Calculated properties

When a (100) thin film of zirconium titanate (~8 Å thick) is calculated with GGA-PBE, the a-axis length is 3.915 Å, the b-axis length is 10.23 Å, the ⟨d_NN⟩ is 1.917 Å and the geometric thickness (center to center of the outermost atoms) is 6.622 Å.
We ran GGA-PBEsol on Bi substituting for Zr in Zn4ZrSb2As2 (P4/mmm) (1 in 4) and found that its a-axis length is 4.008 Å, its c-axis length is 12.49 Å, its mean distance between the dopant and its 6 nearest neighbours is 3.035 Å and its change in cell volume per atom is 2.329 %.
We ran GGA-PBE on Al2Ru3Nb (P-3m1) and found that its a-axis length is 4.344 Å, its c-axis length is 5.279 Å, its ρ is 8.665 g cm⁻³, its ⟨d_NN⟩ is 2.621 Å and its closest atom–atom distance is 2.611 Å.
We ran r²SCAN on P on the N site (next to 1 Hf and 5 Ti) in HfTiCN (P4mm) (substitution level 1/8) and found that its a-axis length is 3.177 Å, its c-axis length is 8.996 Å, its mean distance between the dopant and its 6 nearest neighbours is 2.374 Å and its change in cell volume per atom is 3.031 %.
When GaAlAs2 (Cm) is calculated with LDA, the a-axis length is 14.78 Å, the b-axis length is 3.975 Å and the c-axis length is 6.876 Å.
We ran LDA on Sn on the Si site (site 5 of 5) in NiCo4Si10 (R-3m) (x_Sn = 10%) and found that its a-axis length is 3.762 Å, its c-axis length is 47.61 Å, its mean distance between the dopant and its 10 nearest neighbours is 2.715 Å and its change in cell volume per atom is 5.589 %.
When cubic cadmium sulfide (F-43m) is calculated with GGA-PBEsol, the a-axis length is 5.834 Å, the ρ is 4.832 g cm⁻³, the ⟨d_NN⟩ is 2.526 Å and the average distance between S and its 4 nearest neighbours is 2.526 Å. Experimentally, it has a = 5.82 Å (zincblende, synthetic) and a density of 4.82 g/cm³ (cubic).
When a Fe substitutional in hcp cobalt (P6_3/mmc) (substitution level 1/36) is calculated with GGA-PBEsol, the a-axis length is 2.459 Å, the c-axis length is 3.975 Å, the mean distance between the dopant and its 12 nearest neighbours is 2.462 Å and the change in cell volume per atom is 0.240 %.